Simulation summary

Task: estimate the DFT (r2SCAN) result for the 90 O atoms in amorphous Ga-Zn oxide (Ga:Zn = 1:1) (defect-free, quenched sample 5) (remark: not checked against measurements; a learned potential made the glass).
Answer: σ of the initial-state O 1s CLS over atoms 0.36 eV, minimum initial-state O 1s binding energy shift relative to the mean -0.73 eV and maximum ΔEB(O 1s) (initial-state, relative to the atoms' mean) 1.25 eV